Calculated properties

| Formula | Symmetry | Case | Functional | Remark | Result |
|---|---|---|---|---|---|
| Aurivillius-phase SrBi2Ta2O9 | Cmc21 | Cr on Ta's site | hybrid DFT (HSE06) | a charge may not be stable; this method missed its lab check on levels | 300 K emission peak width (FWHM) for capture of a CBM electron by the -1 charge state 0.79 eV |
| normal spinel magnesium aluminum oxide | - | Sb on the Mg site (SbMg) | hybrid DFT (HSE06) | - | 300 K emission peak width (FWHM) for capture of a CBM electron by the +2 charge state 0.83 eV |
| ordered Mg₀.₇₅Cd₀.₂₅Te | P4̄3m, No. 215 | Rh on the Cd site (RhCd), alloy with ordered site occupancies | hybrid DFT (HSE06) | - | FWHM at 300 K of the luminescence from hole capture by a centre of charge -1 0.31 eV |
| ordered Ga₀.₂₅Al₀.₇₅P | P4̄3m, No. 215 | Mo interstitial (Moᵢ), alloy with ordered site occupancies | hybrid DFT (HSE06) | a lower state may be missing; this method missed its lab check on levels | FWHM at 300 K of the luminescence from hole capture by a centre of charge 0 0.24 eV |
| Zn4SeS3 | P-43m | interstitial W, an ordered alloy | hybrid DFT (HSE06) | a lower state may be missing; this method missed its lab check on levels | FWHM at 300 K of the luminescence from hole capture by a centre of charge +1 0.31 eV |
| YAG (Y3Al5O12) | Ia-3d | interstitial Ag | hybrid DFT (HSE06) | a lower state may be missing; this method missed its lab check on levels | 300 K emission peak width (FWHM) for capture of a CBM electron by the +2 charge state 0.69 eV |
| luzonite Ga₀.₇₅Al₀.₂₅As | P4̄3m, No. 215 | Li on the Al site (LiAl), alloy with ordered site occupancies | hybrid DFT (HSE06) | not converged with the cell's size | 300 K emission peak width (FWHM) for capture of a CBM electron by the -1 charge state 0.35 eV |
| C-type scandium(III) oxide | - | Ag on the Sc site (AgSc), at the 8a Wyckoff position with 6 O nearest neighbours, average distance 2.12 Å | DD-RSH-CAM | - | 300 K emission peak width (FWHM) for capture of a CBM electron by the -1 charge state 0.76 eV |
| anatase (titania) | - | Mo on the Ti site (MoTi) | DD-RSH-CAM | - | FWHM at 300 K of the luminescence from hole capture by a centre of charge +1 0.74 eV |
| rhombohedral barium titanium oxide | - | La on the Ba site (LaBa) | DD-RSH-CAM | not converged with the cell's size; this method missed its lab check on levels | FWHM at 300 K of the luminescence from hole capture by a centre of charge 0 0.76 eV |
| zinc-blende ZnS | F-43m | P on Zn's site | hybrid DFT (HSE06) | - | FWHM at 300 K of the luminescence from hole capture by a centre of charge 0 0.55 eV |
| MgZn7Se8 | F-43m | interstitial Ta, an ordered alloy | hybrid DFT (HSE06) | a lower state may be missing; this method missed its lab check on levels | 300 K emission peak width (FWHM) for capture of a CBM electron by the +3 charge state 0.27 eV |
| ferroelectric lithium tantalate | - | Ba on the Li site (BaLi) | DD-RSH-CAM | this method missed its lab check on levels | FWHM at 300 K of the luminescence from hole capture by a centre of charge 0 0.65 eV |
| ferroelectric LiNbO3 | R3c | Cu on Nb's site | hybrid DFT (HSE06) | this method missed its lab check on levels | 300 K emission peak width (FWHM) for capture of a CBM electron by the -2 charge state 0.73 eV |
| ordered Mg₀.₅Zn₀.₅O | Pmc2₁, No. 26 | Li on the Mg site (LiMg), alloy with ordered site occupancies | DD-RSH-CAM | this method missed its lab check on levels | 300 K emission peak width (FWHM) for capture of a CBM electron by the 0 charge state 0.71 eV |
| sphalerite zinc(II) selenide | - | Mn interstitial (Mnᵢ) | hybrid DFT (HSE06) | a lower state may be missing; this method missed its lab check on levels | FWHM at 300 K of the luminescence from hole capture by a centre of charge +1 0.54 eV |
| ordered Ga₀.₈₇₅Al₀.₁₂₅As | F4̄3m, No. 216 | vanadium on the Al site, alloy with ordered site occupancies | DD-RSH-CAM | this method missed its lab check on levels | FWHM at 300 K of the luminescence from hole capture by a centre of charge -1 0.24 eV |
| zinc-blende cadmium telluride | - | Pb on the Cd site (PbCd) | DD-RSH-CAM | - | 300 K emission peak width (FWHM) for capture of a CBM electron by the +1 charge state 0.27 eV |
| rhombohedral lanthanum aluminum oxide | - | Ta on the Al site (TaAl) | DD-RSH-CAM | - | FWHM at 300 K of the luminescence from hole capture by a centre of charge +1 0.73 eV |
| InAlP2 | P-4m2 | Nb on In's site | DD-RSH-CAM | - | 300 K emission peak width (FWHM) for capture of a CBM electron by the +1 charge state 0.23 eV |
| ordered In₀.₂₅Al₀.₇₅As | P4̄3m, No. 215 | Cr on the Al site (CrAl), alloy with ordered site occupancies | DD-RSH-CAM | this method missed its lab check on levels | 300 K emission peak width (FWHM) for capture of a CBM electron by the 0 charge state 0.25 eV |
| wurtzite beryllia | P6₃mc, No. 186 | Ti interstitial (Tiᵢ) | DD-RSH-CAM | a lower state may be missing; the guest may have taken a host atom's site; this method missed its lab check on levels | 300 K emission peak width (FWHM) for capture of a CBM electron by the +3 charge state 0.94 eV |
| ordered In₀.₁₂₅Al₀.₈₇₅N | Cm, No. 8 | Ce on the Al site (CeAl), atomically ordered alloy, substitution at the 2a Wyckoff site, 4 neighbouring N atoms, average site–N distance 1.91 Å | DD-RSH-CAM | not checked against measurements | FWHM at 300 K of the luminescence from hole capture by a centre of charge 0 0.65 eV |
| Al4Sb3As | P-43m | C on Al's site, an ordered alloy | hybrid DFT (HSE06) | this method missed its lab check on levels | FWHM at 300 K of the luminescence from hole capture by a centre of charge 0 0.22 eV |